Computed values

Within r2SCAN ΔSCF on HSE06 geometries, a Hf atom (bonded to 6 O at 2.01 to 2.81 Å; 2.0 Å from the defect's centre; 4.8 Å into the amorphous HfO2 from the interface) at an O vacancy (charge 0; 5.5 Å into the amorphous HfO2 from the interface) in a stack of HfO2 on SiO2 (both amorphous) (remark: atoms' shifts narrowly missed their lab check; one small model of the interface; the frozen core made Hf's shifts 21% too large in test molecules) is found to have a core-level Hf 4f binding-energy shift (relative to the mean line inside the amorphous HfO2 without the defect) of -1.16 eV.
Within PBEsol ΔSCF on r2SCAN+rVV10 geometries, a surface Hf atom (bonded to 6 O, and to 2 F of the adsorbate; 2.0 Å below the adsorbate-free surface's top heavy atom) beside the adsorbed product of the step O-MoF5* + H2O → O-MoF4(OH)* + HF (earlier: MoF6 binds at O-H and loses F as HF) on hydroxylated m-HfO2(-111) slab with 2.3 singly coordinated and 2.3 bridge-bonded OH groups per nm² of surface (coverage 0.76 per nm²) (remark: its lab check passed, but had no case like this; the product may have lower forms; less sure for a transition metal in a compound) is found to have a core-level Hf 4f7/2 binding-energy shift (relative to the substrate's own line) of 0.34 eV.